DFT results

When an O atom (bonded to 3 In and 1 Zn; 2.67 Å from the defect) at an O vacancy (charge 0; the missing O was bonded to 3 In and 1 Zn; nearest metals In at 1.8 Å, In at 2.1 Å, Zn at 2.4 Å, In at 2.4 Å and Ga at 2.9 Å) in amorphous In-Ga-Zn oxide (In:Ga:Zn = 3:1:1) is calculated with LAK on r²SCAN geometries (remark: such values missed their lab check; a learned potential made the glass), the oxygen-17 quadrupolar coupling C_Q is 1.56 MHz.
We ran r²SCAN on r²SCAN+rVV10 geometries on a slab model of the orthorhombic Pca21 ZrO₂ (010) surface (free-standing, 6 cation layers) (clean slab at -3% equibiaxial strain, polar axis along [001]) (remark: not checked against measurements; it may have no barrier to the lower form; only metastable) and found that its surface energy σ (mean of both faces, relative to the equally strained crystal) is 1.8 J/m^2, its energy relative to the unstrained bulk monoclinic (P21/c) phase is 623.7 meV per cation and its vacuum-level difference ΔE_vac between the two sides (absolute value) is 0.03 eV.